Computed values

Formula & Case & Method & Remark & Result \\
\hline
Si–Si oxidation by HO2⁻(aq) in silicon modeled as the SiH2(OH)-Si(OH)3 cluster & 3 further explicit waters, etchant at 1 mol/L, an alternative to the lowest path found, multistep oxidation & ωB97M-V/SMD//B3LYP-D4 & this method missed its lab check & effective activation Gibbs energy at 25 °C (maximum rise above the lowest preceding minimum, reactants included) 41.7 kJ/mol \\
Si-Si bond cleavage in SiH(OH)2-SiH3 (a cluster model of silicon) by HF in aqueous solution & 3 further explicit waters, etchant at 1 mol/L, an alternative to the lowest path found, associative path & ωB97M-V/SMD//B3LYP-D4 & this method missed its lab check & effective activation Gibbs energy at 25 °C (maximum rise above the lowest preceding minimum, reactants included) 77.5 kJ/mol \\
water-induced Si–Si bond scission in the SiH(OH)2-SiH3 cluster model of silicon in aqueous solution & 3 further explicit waters, in pure water, an alternative to the lowest path found, associative path & r²SCAN-D4/SMD//B3LYP-D4 & this method missed its lab check & effective activation Gibbs energy at 25 °C (maximum rise above the lowest preceding minimum, reactants included) 88.7 kJ/mol \\
the aqueous cleavage of the Ge-O bond of Ge(OH)3-OSiH3 (a cluster model of SiGe's oxide) by two HF & 3 further explicit waters, etchant at 1 mol/L, its parts already together, associative path & ωB97M-V/C-PCM//B3LYP-D4 & this method missed its lab check & effective activation Gibbs energy at 25 °C (maximum rise above the lowest preceding minimum, reactants included) 46.1 kJ/mol; log10 of the per-bond transition state theory rate in s⁻¹ at 25 °C with 1 M preformed etchant complex 4.7 \\
Si-O scission by HF with HOAc (aqueous, SiO2 modeled as the cluster Si(OH)3-OSiH3) & 3 further explicit waters, etchant at 1 mol/L, its parts already together, associative path & r²SCAN-D4/SMD//B3LYP-D4 & this method missed its lab check & effective activation Gibbs energy at 25 °C (maximum rise above the lowest preceding minimum, reactants included) 39.1 kJ/mol; log10 of the per-bond transition state theory rate in s⁻¹ at 25 °C with 1 M preformed etchant complex 5.9 \\
the aqueous cleavage of the Si-N bond of Si(NHSiH3)2F-NHSiH3 (a cluster model of silicon nitride) by water (helped by H2PO4⁻) & 3 further explicit waters, etchant at 1 mol/L, associative path & LC-ωPBE-D3(BJ)/SMD//B3LYP-D4 & this method missed its lab check; ωB97M-V's Si-N barriers are far below those from measured etch rates & effective activation Gibbs energy at 25 °C (maximum rise above the lowest preceding minimum, reactants included) 43.1 kJ/mol; per-bond log10 TST rate (rate in s⁻¹) for 1 M etchant at T = 25 °C 5.2 \\
Si-O bond scission in Si(CH3)(OH)2-OSiH3 (low-k OSG cluster model) by aqueous HF in the presence of HCl & 3 further explicit waters, etchant at 1 mol/L, its parts already together, an alternative to the lowest path found, associative path & ωB97M-V/SMD//B3LYP-D4 & this method missed its lab check & effective activation Gibbs energy at 25 °C (maximum rise above the lowest preceding minimum, reactants included) 57.8 kJ/mol \\
the aqueous cleavage of the Ge-Si bond of GeH(SiH3)2-SiH3 (a cluster model of SiGe) by F⁻ & 3 further explicit waters, etchant at 1 mol/L, an alternative to the lowest path found, direct path with no adduct & ωB97M-V/SMD//B3LYP-D4 & this method missed its lab check; rough, as a constrained structure stands in for a saddle; ωB97M-V's barriers for Ge and SiGe are far above those from measured etch rates & effective activation Gibbs energy at 25 °C (maximum rise above the lowest preceding minimum, reactants included) 182.1 kJ/mol \\
wet-etch step in which liquid water breaks the Si-H bond of the silicon model cluster SiH(SiH3)2-H & 1 further explicit water, in pure water, direct path with no adduct & LC-ωPBE-D3(BJ)/SMD//B3LYP-D4 & this method missed its lab check & effective activation Gibbs energy at 25 °C (maximum rise above the lowest preceding minimum, reactants included) 167.8 kJ/mol; base-10 logarithm of the per-bond Eyring rate (s⁻¹) in neat water at 25 °C -16.6 \\
Si–Si oxidation by HO2⁻(aq) in silicon modeled as the SiH2(OH)-Si(SiH3)3 cluster & 3 further explicit waters, etchant at 1 mol/L, multistep oxidation & ωB97M-V/SMD//B3LYP-D4 & this method missed its lab check & effective activation Gibbs energy at 25 °C (maximum rise above the lowest preceding minimum, reactants included) 33.6 kJ/mol; per-bond log10 TST rate (rate in s⁻¹) for 1 M etchant at T = 25 °C 6.9; dilute-limit log k at 25 °C (k = second-order Eyring rate constant per bond in M⁻¹ s⁻¹) 9.7 \\
the aqueous cleavage of the Si-C bond of Si(OSiH3)3-CH3 (a cluster model of a low-k organosilicate) by water & 3 further explicit waters, in pure water, an alternative to the lowest path found, associative path & ωB97M-V/C-PCM//B3LYP-D4 & this method missed its lab check & effective activation Gibbs energy at 25 °C (maximum rise above the lowest preceding minimum, reactants included) 218.1 kJ/mol \\
aqueous-phase Si–Cl scission of SiCl2(OH)-Cl by the OH⁻ ion & 3 further explicit waters, etchant at 1 mol/L, an alternative to the lowest path found, direct path with no adduct & ωB97M-V/SMD//B3LYP-D4 & this method missed its lab check & effective activation Gibbs energy at 25 °C (maximum rise above the lowest preceding minimum, reactants included) 68.8 kJ/mol \\
HF attack on cyclic SiF2O(SiH2O)2 (a molecular model of strained SiO2) in aqueous solution with cleavage of the Si–O bond at SiF2-O & 3 further explicit waters, etchant at 1 mol/L, associative path & r²SCAN-D4/SMD//B3LYP-D4 & this method missed its lab check & effective activation Gibbs energy at 25 °C (maximum rise above the lowest preceding minimum, reactants included) 36.2 kJ/mol; per-bond log10 TST rate (rate in s⁻¹) for 1 M etchant at T = 25 °C 6.5 \\
Sn–O bond-breaking reaction of the SnO2 model cluster Sn(OH)3-OSn(OH)3 with HO2⁻ (O–O bond retained) in water & 3 further explicit waters, etchant at 1 mol/L, a path on which the metal first binds the new group & ωB97M-V/SMD//B3LYP-D4 & this method missed its lab check; the metal has fewer neighbors than in many solids, so may react far more easily than its film; the metal may hold too few waters; ωB97M-V's barriers on metals are below measured ones; forms with a further bridge, which can be much lower, were left out & effective activation Gibbs energy at 25 °C (maximum rise above the lowest preceding minimum, reactants included) 38.1 kJ/mol; per-bond log10 TST rate (rate in s⁻¹) for 1 M etchant at T = 25 °C 6.1 \\
Si-C hydrolysis step in acidic wet etching of low-k OSG (modeled by the Si(OH)3-CH3 cluster) with aqueous H3O⁺ & 3 further explicit waters, etchant at 1 mol/L, an alternative to the lowest path found, direct path with no adduct & r²SCAN-D4/SMD//B3LYP-D4 & this method missed its lab check; probably too high, as the hydronium must stay beside the bond & effective activation Gibbs energy at 25 °C (maximum rise above the lowest preceding minimum, reactants included) 174.2 kJ/mol \\
the aqueous cleavage of the Si-C bond of Si(OH)3-CH2SiH3 (a cluster model of SiC or SiCO) by F⁻ & 2 further explicit waters, etchant at 1 mol/L, associative path & r²SCAN-D4/SMD//B3LYP-D4 & this method missed its lab check & effective activation Gibbs energy at 25 °C (maximum rise above the lowest preceding minimum, reactants included) 116.4 kJ/mol; per-bond log10 TST rate (rate in s⁻¹) for 1 M etchant at T = 25 °C -7.6 \\
aqueous-phase Si–H hydrolysis of SiH2F-H by H2O & 3 further explicit waters, in pure water, associative path & ωB97M-V/C-PCM//B3LYP-D4 & this method missed its lab check & effective activation Gibbs energy at 25 °C (maximum rise above the lowest preceding minimum, reactants included) 78.8 kJ/mol; base-10 logarithm of the per-bond Eyring rate (s⁻¹) in neat water at 25 °C -1.0 \\
aqueous cleavage of the B-N bond of B(OH)2-NHB(NH2)2 (a cluster model of boron nitride) by HF & 3 further explicit waters, etchant at 1 mol/L, associative path & ωB97M-V/C-PCM//B3LYP-D4 & this method missed its lab check & effective activation Gibbs energy at 25 °C (maximum rise above the lowest preceding minimum, reactants included) 70.4 kJ/mol; per-bond log10 TST rate (rate in s⁻¹) for 1 M etchant at T = 25 °C 0.5 \\
acid hydrolysis of the P-O bond in PH(O)(OCH2CH3)-OCH2CH3 by aqueous H3O⁺ & 3 further explicit waters, etchant at 1 mol/L, associative path & r²SCAN-D4/SMD//B3LYP-D4 & this method missed its lab check; a lower path may exist; probably too high, as the hydronium must stay beside the bond & effective activation Gibbs energy at 25 °C (maximum rise above the lowest preceding minimum, reactants included) 121.2 kJ/mol; per-bond log10 TST rate (rate in s⁻¹) for 1 M etchant at T = 25 °C -8.4 \\
reaction of SiCl(OH)2-Cl with F⁻ in water that breaks the Si–Cl bond & 3 further explicit waters, etchant at 1 mol/L, associative path & LC-ωPBE-D3(BJ)/SMD//B3LYP-D4 & this method missed its lab check & effective activation Gibbs energy at 25 °C (maximum rise above the lowest preceding minimum, reactants included) 38.6 kJ/mol; per-bond log10 TST rate (rate in s⁻¹) for 1 M etchant at T = 25 °C 6.0 \\
water-induced Si–Si bond scission in the Si(SiH3)2(OH)-SiH3 cluster model of silicon in aqueous solution & 1 further explicit water, in pure water, direct path with no adduct & r²SCAN-D4/SMD//B3LYP-D4 & this method missed its lab check & effective activation Gibbs energy at 25 °C (maximum rise above the lowest preceding minimum, reactants included) 126.5 kJ/mol; base-10 logarithm of the per-bond Eyring rate (s⁻¹) in neat water at 25 °C -9.4 \\
the aqueous cleavage of the Si-H bond of Si(SiH3)3-H (a cluster model of silicon) by NH2O⁻ & 3 further explicit waters, etchant at 1 mol/L, associative path & PBE0-D3(BJ)/SMD//B3LYP-D4 & this method missed its lab check & effective activation Gibbs energy at 25 °C (maximum rise above the lowest preceding minimum, reactants included) 79.5 kJ/mol; per-bond log10 TST rate (rate in s⁻¹) for 1 M etchant at T = 25 °C -1.1 \\
the aqueous cleavage of the Si-Si bond of SiH3-SiH3 (a cluster model of silicon) by H2F3⁻ & 3 further explicit waters, etchant at 1 mol/L, an alternative to the lowest path found, associative path & DLPNO-CCSD(T)/CBS//B3LYP-D4 plus ωB97M-V/SMD solvation & this method missed its lab check & effective activation Gibbs energy at 25 °C (maximum rise above the lowest preceding minimum, reactants included) 112.9 kJ/mol \\
the aqueous cleavage of the Si-N bond of Si(OH)3-N(SiH3)2 (a cluster model of silicon nitride) by HF with H3PO4 & 3 further explicit waters, etchant at 1 mol/L, its parts already together, associative path & ωB97M-V/SMD//B3LYP-D4 & this method missed its lab check; ωB97M-V's Si-N barriers are far below those from measured etch rates & effective activation Gibbs energy at 25 °C (maximum rise above the lowest preceding minimum, reactants included) 58.1 kJ/mol; log10 of the per-bond transition state theory rate in s⁻¹ at 25 °C with 1 M preformed etchant complex 2.6 \\
aqueous cleavage of the B-O bond of B(OH)2-OPO(OH)2 (a cluster model of borophosphosilicate glass) by water & 3 further explicit waters, in pure water, associative path & ωB97M-V/SMD//B3LYP-D4 & this method missed its lab check & effective activation Gibbs energy at 25 °C (maximum rise above the lowest preceding minimum, reactants included) 20.7 kJ/mol; base-10 logarithm of the per-bond Eyring rate (s⁻¹) in neat water at 25 °C 9.2 \\
the aqueous oxidation of the Si-H bond of SiH(SiH3)2-H (a cluster model of silicon) by H2O2 with HCl & 3 further explicit waters, etchant at 1 mol/L, its parts already together, one-step oxidation & LC-ωPBE-D3(BJ)/SMD//B3LYP-D4 & this method missed its lab check & effective activation Gibbs energy at 25 °C (maximum rise above the lowest preceding minimum, reactants included) 161.5 kJ/mol; log10 of the per-bond transition state theory rate in s⁻¹ at 25 °C with 1 M preformed etchant complex -15.5 \\
HCl-mediated Al–N bond scission in the AlN model cluster Al(OH)2(H2O)-NHAl(OH)2(H2O) in water & 3 further explicit waters, etchant at 1 mol/L, its parts already together, a path on which the metal first binds the new group & PBE0-D3(BJ)/SMD//B3LYP-D4 & this method missed its lab check; the metal has fewer neighbors than in many solids, so may react far more easily than its film; the metal may hold too few waters; ωB97M-V's barriers on metals are below measured ones; forms with a further bridge, which can be much lower, were left out & effective activation Gibbs energy at 25 °C (maximum rise above the lowest preceding minimum, reactants included) 51.3 kJ/mol; log10 of the per-bond transition state theory rate in s⁻¹ at 25 °C with 1 M preformed etchant complex 3.8 \\
the aqueous cleavage of the Si-O bond of SiF3-OSi(OH)3 (a cluster model of SiO2) by water (helped by H2PO4⁻) & 3 further explicit waters, etchant at 1 mol/L, associative path & r²SCAN-D4/SMD//B3LYP-D4 & this method missed its lab check; a lower path may exist & effective activation Gibbs energy at 25 °C (maximum rise above the lowest preceding minimum, reactants included) 49.7 kJ/mol; per-bond log10 TST rate (rate in s⁻¹) for 1 M etchant at T = 25 °C 4.1 \\
the aqueous cleavage of the Si-O bond of Si(CH=CH2)(OH)2-OSiH3 (a cluster model of a low-k film or a silane's monolayer) by acid hydrolysis with H3O⁺ & 3 further explicit waters, etchant at 1 mol/L, an alternative to the lowest path found, direct path with no adduct & ωB97M-V/C-PCM//B3LYP-D4 & this method missed its lab check; probably too high, as the hydronium must stay beside the bond & effective activation Gibbs energy at 25 °C (maximum rise above the lowest preceding minimum, reactants included) 102.9 kJ/mol \\
the aqueous cleavage of the Si-O bond of Si(OH)3-OB(OH)2 (a cluster model of borosilicate glass) by HF2⁻ & 3 further explicit waters, etchant at 1 mol/L, an alternative to the lowest path found, associative path & LC-ωPBE-D3(BJ)/SMD//B3LYP-D4 & this method missed its lab check & effective activation Gibbs energy at 25 °C (maximum rise above the lowest preceding minimum, reactants included) 41.5 kJ/mol \\
wet-etch step in which aqueous H2F3⁻ breaks the Si-Ge bond of the SiGe cluster model SiH2(GeH3)-GeH3 & 3 further explicit waters, etchant at 1 mol/L, associative path & ωB97M-V/SMD//B3LYP-D4 & this method missed its lab check; ωB97M-V's barriers for Ge and SiGe are far above those from measured etch rates & effective activation Gibbs energy at 25 °C (maximum rise above the lowest preceding minimum, reactants included) 89.0 kJ/mol; per-bond log10 TST rate (rate in s⁻¹) for 1 M etchant at T = 25 °C -2.8; dilute-limit log k at 25 °C (k = second-order Eyring rate constant per bond in M⁻¹ s⁻¹) -2.8 \\
the aqueous cleavage of the Ga-Sb bond of GaCl2(H2O)-SbH2 (a cluster model of GaSb) by HBr & 3 further explicit waters, etchant at 1 mol/L, its parts already together, a path on which the metal first binds the new group & r²SCAN-D4/SMD//B3LYP-D4 & this method missed its lab check; the metal has fewer neighbors than in many solids, so may react far more easily than its film; the metal may hold too few waters; ωB97M-V's barriers on metals are below measured ones & effective activation Gibbs energy at 25 °C (maximum rise above the lowest preceding minimum, reactants included) 67.9 kJ/mol; log10 of the per-bond transition state theory rate in s⁻¹ at 25 °C with 1 M preformed etchant complex 0.9 \\